First-principles data

At the PBEsol ΔSCF on r2SCAN+rVV10 geometries level, a Pt atom (in C9H15Pt; bonded to 8 C) of the adsorbed product of the step Pt(MeCp)Me3 → C9H15Pt* + H* (Pt(MeCp)Me3 dissociates at a C-H bond of the ring's methyl) on Pt(111), with a quarter layer of O in fcc hollows (2×2) (coverage 0.94 per nm²) (remark: its lab check passed, but had no case like this; the program warned about the relaxation's electronic state; the product may have lower forms; less sure for a transition metal in a compound) shows a Pt 4f7/2 core-level binding energy (CLBE, Fermi-level reference, aligned to one measured peak) of 72.74 eV and a Pt 4f7/2 binding energy shift relative to the substrate peak of 1.68 eV.